Simulation summary

Within harmonic transition-state theory on r²SCAN+rVV10//rev-vdW-DF2, *CHCHCHCHC → *CHCCHCHC + *H over Ru(10-11) (remark: the same calculation in rev-vdW-DF2 missed its lab check on barriers; the saddle is mainly another motion than the bond's breaking) is found to have a log10 of the rate constant of the forward reaction in s⁻¹ at 200 °C of 4.8, a log10 of the rate constant of the forward reaction in s⁻¹ at 300 °C of 6.2, a log10 of the rate constant of the forward reaction in s⁻¹ at 400 °C of 7.2 and a log10 kb (s⁻¹ per site, unit coverages) at 300 °C of 4.3.